DFT results

crystal & symmetry & functional & result \\
\hline
K$_{2}$GdCdSb$_{2}$ & #26 & PBE+U & volume 32 Å^3/atom \\
AsSI & #62 & PBE0@PBE & theoretical band-gap energy 2.7 eV \\